| formula | method | remark | result |
|---|---|---|---|
| R-3 Y6WO12(01-12) on Pmn21 Ag3PS4(110) | r²SCAN+rVV10 | - | work of separation 0.791 J/m²; shortest distance across 2.09 Å; interface dipole -0.939 eV |
| Ag3Sn(100)/Au(111) junction | r²SCAN+rVV10 | - | work of separation 2.10 J/m²; shortest distance across 2.90 Å; contact potential -0.719 eV |
| NiAl(111)/RbLuO2(0001) junction | r²SCAN+rVV10 | this method failed a lab check: work of separation | work of separation 0.439 J/m² |
| BaTi2O5(10-1)/SrTiO3(110) junction | r²SCAN+rVV10 | - | work of separation 2.03 J/m²; shortest distance across 1.89 Å; interface dipole 0.122 eV |
| Y5Si3(0001)/Mn2Au(110) junction | r²SCAN+rVV10 | - | work of separation 2.35 J/m²; shortest distance across 2.51 Å; contact potential -1.12 eV |
| CaNb2O4(010)/ferroelectric orthorhombic HfO2(210) junction | r²SCAN+rVV10 | - | work of separation 2.06 J/m²; shortest distance across 2.17 Å; interface dipole -1.97 eV |
| Zr(10-10)/Cu2HgSiSe4(010) junction, lattice match 2 | r²SCAN+rVV10 | this method failed a lab check: work of separation | work of separation 2.78 J/m² |
| P21/m NbSe3(001) on Pm-3m CoGa(111), fit 2 | r²SCAN+rVV10 | - | work of separation 1.94 J/m²; shortest distance across 2.15 Å |